When the etch step (*Ge)2(*GeH)GeF + HF(g) + HF(g) → (*Ge)2GeF2 + *GeH2 + HF(g) (HF breaking the Ge-Ge dimer bond, with a second HF as the proton's relay) on H-terminated Ge(100)-(2×1) (one H per dimer atom) (1.28 nm² supercell) is calculated with r2SCAN+rVV10 (remark: its k-points omit Γ, so the gap may be too wide), the slab HOMO energy vs. vacuum before the reaction step is -5.22 eV, the pre-reaction lowest unoccupied energy level of the slab with respect to vacuum is -3.83 eV and the highest occupied energy level of the slab relative to vacuum after the reaction step and removal of any gaseous product is -5.26 eV.
We ran HSE06//r2SCAN+rVV10 on F-substituted anatase TiO2(101), with 1.7 O/nm² of the initially bare surface replaced by 2 F per O (surface unit cell of 1.16 nm²) and found that its E_HOMO of the slab (vs. vacuum level) is -9.25 eV and its E_CBM − E_vac of the slab is -5.36 eV.
When F-covered Si(100) at 8.5 F atoms/nm², starting from the clean p(2×2) buckled-dimer surface (surface unit cell of 1.18 nm²) is calculated with r2SCAN+rVV10 (remark: a rebuilt layer, which a real surface needn't reach; this method missed its lab check on level shifts), the E_HOMO of the slab (vs. vacuum level) is -6.70 eV and the E_CBM − E_vac of the slab is -5.47 eV.
When the etch step *Ga + *OH + HF(g) + HF(g) → *Ga-F + HF(g) + H2O(g) (HF turning OH into H2O, with a second HF as the proton's relay) on GaN(10-10) surface with one OH on every surface Ga atom and one H on every surface N atom (0.99 nm² supercell) is calculated with r2SCAN+rVV10, the slab HOMO energy vs. vacuum before the reaction step is -6.52 eV, the pre-reaction lowest unoccupied energy level of the slab with respect to vacuum is -3.64 eV, the highest occupied energy level of the slab relative to vacuum after the reaction step and removal of any gaseous product is -6.79 eV and the vacuum-aligned lowest unoccupied level of the product slab, free of gaseous products is -3.90 eV.